TiRu (Pm-3m), Mg diffusion via vacancies, Ti-substitutional, in a pair with V_Ti, rich limits at Δμ_i = 0 or zero vacancy formation energy, whichever is reached first, without other compounds / DFT-r2SCAN (remark: this method missed its lab check; may not be converged with the cell's size; an upper bound; diffusion in real samples may be far faster) / activation energy of diffusion with equilibrium vacancies, Ru-rich: 5.04 eV / activation energy of diffusion with equilibrium vacancies, Ti-rich: 6.74 eV
V₂N (divanadium nitride) (P-31m), Ag diffusion via vacancies, at a V lattice site with a paired V vacancy, rich limits bounded by the pure elements or by spontaneously forming vacancies, no competing compounds included / optB86b-vdW on r²SCAN geometries (remark: the same calculation in r2SCAN missed its lab check; diffusion in real samples may be far faster) / activation energy of diffusion with equilibrium vacancies, V-rich: 5.06 eV / activation energy of diffusion with equilibrium vacancies, N-rich: 3.42 eV
Nb₂N (niobium subnitride) (P-31m), Ca diffusion via vacancies, Nb-substitutional, in a pair with V_Nb, rich limits at Δμ_i = 0 or zero vacancy formation energy, whichever is reached first, without other compounds / RPBE on r²SCAN geometries (remark: the same calculation in r2SCAN missed its lab check; diffusion in real samples may be far faster) / activation energy of diffusion with equilibrium vacancies, Nb-rich: 5.72 eV / activation energy of diffusion with equilibrium vacancies, N-rich: 4.50 eV
AlOs (Pm-3m), Sn diffusion via vacancies, Os-substitutional, in a pair with V_Os, rich limits at Δμ_i = 0 or zero vacancy formation energy, whichever is reached first, without other compounds / PBEsol on r²SCAN geometries (remark: the same calculation in r2SCAN missed its lab check; an upper bound; diffusion in real samples may be far faster) / activation energy of diffusion with equilibrium vacancies, Os-rich: 4.34 eV / activation energy of diffusion with equilibrium vacancies, Al-rich: 3.64 eV
TiN (titanium mononitride) (Fm-3m), Ca diffusion via vacancies, Ti-substitutional, in a pair with V_Ti, rich limits at Δμ_i = 0 or zero vacancy formation energy, whichever is reached first, without other compounds / RPBE on r²SCAN geometries (remark: the same calculation in r2SCAN missed its lab check; diffusion in real samples may be far faster) / activation energy of diffusion with equilibrium vacancies, Ti-rich: 5.09 eV / activation energy of diffusion with equilibrium vacancies, N-rich: 3.33 eV
Ta₂C (ditantalum carbide) (P-3m1), La diffusion via vacancies, Ta-substitutional, in a pair with V_Ta, rich limits at Δμ_i = 0 or zero vacancy formation energy, whichever is reached first, without other compounds / PBEsol on r²SCAN geometries (remark: the same calculation in r2SCAN missed its lab check; diffusion in real samples may be far faster) / activation energy of diffusion with equilibrium vacancies, Ta-rich: 7.83 eV / activation energy of diffusion with equilibrium vacancies, C-rich: 6.83 eV
HfC (hafnium monocarbide) (Fm-3m), Li diffusion via vacancies, Hf-substitutional, in a pair with V_Hf, rich limits at Δμ_i = 0 or zero vacancy formation energy, whichever is reached first, without other compounds / optB86b-vdW on r²SCAN geometries (remark: the same calculation in r2SCAN missed its lab check; diffusion in real samples may be far faster) / activation energy of diffusion with equilibrium vacancies, Hf-rich: 10.66 eV / activation energy of diffusion with equilibrium vacancies, C-rich: 9.24 eV
MoSi₂ (moly disilicide) (I4/mmm), Os diffusion via vacancies, Mo-substitutional, in a pair with V_Mo, rich limits at Δμ_i = 0 or zero vacancy formation energy, whichever is reached first, without other compounds / DFT-r2SCAN (remark: this method missed its lab check; may not be converged with the cell's size; an upper bound; diffusion in real samples may be far faster) / activation energy of diffusion with equilibrium vacancies, Mo-rich: 10.11 eV / activation energy of diffusion with equilibrium vacancies, Si-rich: 8.70 eV
ZrN (zirconium mononitride) (Fm-3m), Rh diffusion via vacancies, N-substitutional, in a pair with V_N, rich limits at Δμ_i = 0 or zero vacancy formation energy, whichever is reached first, without other compounds / DFT-r2SCAN (remark: this method missed its lab check; diffusion in real samples may be far faster) / activation energy of diffusion with equilibrium vacancies, Zr-rich: 3.30 eV / activation energy of diffusion with equilibrium vacancies, N-rich: 5.51 eV
ZrC (zirconium monocarbide) (Fm-3m), Ir diffusion via vacancies, C-substitutional, in a pair with V_C, rich limits at Δμ_i = 0 or zero vacancy formation energy, whichever is reached first, without other compounds / PBEsol on r²SCAN geometries (remark: the same calculation in r2SCAN missed its lab check; diffusion in real samples may be far faster) / activation energy of diffusion with equilibrium vacancies, Zr-rich: 2.15 eV / activation energy of diffusion with equilibrium vacancies, C-rich: 3.12 eV
Hf (hafnium metal) (P6₃/mmc), Zr diffusion via vacancies, substitutional on the Hf site, paired with V_Hf / PBEsol on r²SCAN geometries (remark: the same calculation in r2SCAN missed its lab check on differences between solutes) / activation energy of diffusion with equilibrium vacancies: 3.24 eV / Q at fixed vacancy concentration: 0.89 eV
Al₃Ni₂ (P-3m1), Be diffusion via vacancies, Ni-substitutional, in a pair with V_Ni, rich limits at Δμ_i = 0 or zero vacancy formation energy, whichever is reached first, without other compounds / PBEsol on r²SCAN geometries (remark: the same calculation in r2SCAN missed its lab check; the whole cell distorts, so it may depend on the cell's size; an upper bound; diffusion in real samples may be far faster) / activation energy of diffusion with equilibrium vacancies, Ni-rich: 4.52 eV / activation energy of diffusion with equilibrium vacancies, Al-rich: 2.97 eV
NiSi (nickel monosilicide) (Pnma), Bi diffusion via vacancies, substitutional on the Si site, paired with a Si vacancy, b < a < c setting, chemical potentials limited by the elemental phases or spontaneous vacancy formation, competing compounds neglected / RPBE on r²SCAN geometries (remark: the same calculation in r2SCAN missed its lab check; diffusion in real samples may be far faster) / activation energy of diffusion with equilibrium vacancies, Ni-rich: 1.26 eV / activation energy of diffusion with equilibrium vacancies, Si-rich: 2.18 eV
TaC (tantalum monocarbide) (Fm-3m), Hf diffusion via vacancies, Ta-substitutional, in a pair with V_Ta, rich limits at Δμ_i = 0 or zero vacancy formation energy, whichever is reached first, without other compounds / RPBE on r²SCAN geometries (remark: the same calculation in r2SCAN missed its lab check; diffusion in real samples may be far faster) / activation energy of diffusion with equilibrium vacancies, Ta-rich: 7.85 eV / activation energy of diffusion with equilibrium vacancies, C-rich: 7.43 eV
AlSc (Pm-3m), Li diffusion via vacancies, Al-substitutional, in a pair with V_Al, rich limits at Δμ_i = 0 or zero vacancy formation energy, whichever is reached first, without other compounds / optB86b-vdW on r²SCAN geometries (remark: the same calculation in r2SCAN missed its lab check; the whole cell distorts, so it may depend on the cell's size; an upper bound; diffusion in real samples may be far faster) / activation energy of diffusion with equilibrium vacancies, Sc-rich: 3.20 eV / activation energy of diffusion with equilibrium vacancies, Al-rich: 4.15 eV
AlTi₂C (P6₃/mmc), Au diffusion via vacancies, substitutional on the Al site, paired with V_Al / optB86b-vdW on r²SCAN geometries (remark: the same calculation in r2SCAN missed its lab check; diffusion in real samples may be far faster) / Q with thermal equilibrium vacancies (relative to bulk Al): 3.68 eV
NbSi2 (P6222), Ca migration by the vacancy mechanism, on Si's site, paired with a vacancy of Si, rich limits set by the pure elements or spontaneous vacancies, ignoring other compounds / PBEsol on r²SCAN geometries (remark: the same calculation in r2SCAN missed its lab check; diffusion in real samples may be far faster) / activation energy of diffusion with equilibrium vacancies, Nb-rich: 2.25 eV / activation energy of diffusion with equilibrium vacancies, Si-rich: 3.24 eV
Al₃Ru₂ (I4/mmm), Sb diffusion via vacancies, Sb on an Ru site next to an Ru vacancy, the lowest-energy complex having Sb shifted to Al's site, μ limits set by elemental references or spontaneous vacancies, other phases excluded / DFT-r2SCAN (remark: this method missed its lab check; an upper bound; diffusion in real samples may be far faster) / activation energy of diffusion with equilibrium vacancies, Ru-rich: 5.66 eV / activation energy of diffusion with equilibrium vacancies, Al-rich: 3.74 eV
MoP (P-6m2), Ni migration by the vacancy mechanism, on Mo's site, paired with a vacancy of Mo, rich limits set by the pure elements or spontaneous vacancies, ignoring other compounds / optB86b-vdW on r²SCAN geometries (remark: the same calculation in r2SCAN missed its lab check; diffusion in real samples may be far faster) / activation energy of diffusion with equilibrium vacancies, Mo-rich: 5.81 eV / activation energy of diffusion with equilibrium vacancies, P-rich: 4.44 eV
RuAl (ruthenium monoaluminide) (Pm-3m), Zr diffusion via vacancies, Zr on an Ru site next to an Ru vacancy, the lowest-energy complex having Zr shifted to Al's site, μ limits set by elemental references or spontaneous vacancies, other phases excluded / optB86b-vdW on r²SCAN geometries (remark: the same calculation in r2SCAN missed its lab check; an upper bound; diffusion in real samples may be far faster) / activation energy of diffusion with equilibrium vacancies, Ru-rich: 3.78 eV / activation energy of diffusion with equilibrium vacancies, Al-rich: 2.52 eV
PtAl2 (Fm-3m), Ca migration by the vacancy mechanism, on Al's site, paired with a vacancy of Al, rich limits set by the pure elements or spontaneous vacancies, ignoring other compounds / optB86b-vdW on r²SCAN geometries (remark: the same calculation in r2SCAN missed its lab check; diffusion in real samples may be far faster) / activation energy of diffusion with equilibrium vacancies, Pt-rich: 1.34 eV / activation energy of diffusion with equilibrium vacancies, Al-rich: 2.67 eV
Nb₄N₃ (I4/mmm), Sc diffusion via vacancies, Nb-substitutional, in a pair with V_Nb, rich limits at Δμ_i = 0 or zero vacancy formation energy, whichever is reached first, without other compounds / optB86b-vdW on r²SCAN geometries (remark: the same calculation in r2SCAN missed its lab check; diffusion in real samples may be far faster) / activation energy of diffusion with equilibrium vacancies, Nb-rich: 5.70 eV / activation energy of diffusion with equilibrium vacancies, N-rich: 3.69 eV
Ni₃Si (trinickel silicide) (Pm-3m), Co diffusion via vacancies, Ni-substitutional, in a pair with V_Ni, rich limits at Δμ_i = 0 or zero vacancy formation energy, whichever is reached first, without other compounds / optB86b-vdW on r²SCAN geometries (remark: the same calculation in r2SCAN missed its lab check; an upper bound; diffusion in real samples may be far faster) / activation energy of diffusion with equilibrium vacancies, Ni-rich: 2.66 eV / activation energy of diffusion with equilibrium vacancies, Si-rich: 2.06 eV
TiB₂ (titanium diboride) (P6/mmm), Nb diffusion via vacancies, Ti-substitutional, in a pair with V_Ti, rich limits at Δμ_i = 0 or zero vacancy formation energy, whichever is reached first, without other compounds / DFT-r2SCAN (remark: this method missed its lab check; may not be converged with the cell's size; diffusion in real samples may be far faster) / activation energy of diffusion with equilibrium vacancies, Ti-rich: 12.26 eV / activation energy of diffusion with equilibrium vacancies, B-rich: 8.90 eV